Calculated properties

PBEsol predicts that RuZr2 (I4/mmm, no. 139) has an intrinsic resistivity at 300 K of 22.4 uOhm cm.

HSE06 predicts that PbBeSb2 (I-42d, no. 122) (+1% biaxial strain parallel to (100)) has an average volume per atom of 29.3 Å³/atom.

PBEsol predicts that Pt2WCr (C2/m, no. 12) has a net spin moment of 0.38 μB per atom.

HSE06 predicts that CuK4CsO2Se (P4/mmm, no. 123) has a computed E_g of 2.56 eV.

r²SCAN predicts that Ga2Cu2SeSTe2 (C2, no. 5) has a wavenumber of the lowest-lying optical phonon at the Brillouin zone centre (negative if imaginary) of 60.79 cm-1.

PBEsol gives RhRuZrSc (P4mm, no. 99) a VRH Poisson's ratio of 0.320, a longitudinal wave speed c_L in a polycrystal of 5.557 km/s, a polycrystalline shear wave velocity of 2.861 km/s and an elastic-constant Debye temperature T_D of 374.0 K.

PBEsol gives GaInAlBAs4 (Pm, no. 6) (remark: doubtful: the gap is so narrow that the bands may be inverted) a hole effective mass m_h* harmonically averaged over directions of 0.092 m0.

MS-PBEl gives V4Si3Ge (R3, no. 146) a formation energy of -0.38 eV per atom.

LDA gives CdNi (Pnma, no. 62) a density of states N(E) averaged over approximately E_F ± 0.2 eV of 0.627 states/eV per atom.

r²SCAN predicts that Mg2BN2Br (C2/c, no. 15) (under 4 GPa) has an ε(0) of 8.9.

r²SCAN predicts that MgPbSSe (R3m, no. 160) has a wavenumber of the lowest-lying optical phonon at the Brillouin zone centre (negative if imaginary) of 66.78 cm-1, an average κ_L at 300 K of 1.427 W/m-K, a lattice thermal conductivity perpendicular to the c axis at 300 K of 1.427 W/m-K and an isotropic average of the lattice thermal conductivity tensor at 300 K in the absence of isotopic disorder of 1.432 W/m-K.

OFR2 predicts that In4PdNi (P4/mmm, no. 123) has a formation energy of -0.32 eV per atom.

PBEsol predicts that Ca2LaFeO6 (Fm-3m) (remark: not the ground state) has a maximum local spin moment of 2.337 μB.

PBEsol predicts that gamma-TiAl (P4/mmm) has a density of states N(E) averaged over approximately E_F ± 0.2 eV of 0.915 states/eV per atom, an average Fermi velocity of 3.679 10⁵ m/s, a modulus of rigidity (Hill average) of 70.99 GPa, a VRH Young's modulus of 178.1 GPa, a VRH Poisson's ratio of 0.254 and a longitudinal wave speed c_L in a polycrystal of 7.390 km/s. Measurements on TiAl (γ, P4/mmm) find a shear modulus of 75.7 GPa (298 K), a Young's modulus of 175 GPa and a Poisson's ratio of 0.238.

AM05 gives PdNiSn (P4/nmm) a formation energy of -0.37 eV per atom.

revTPSS gives Nb3Ta2Zr (P4/mmm, no. 123) a formation energy of 0.04 eV per atom.